We ran r²SCAN on monoclinic Ti3Ta5C4 in #4 and found that its interfacial work of adhesion to the α-alumina (0001) surface, computed with r2SCAN is 2.59 J/m^2 and its wetting ratio on sapphire(0001) (r2SCAN) is 0.38.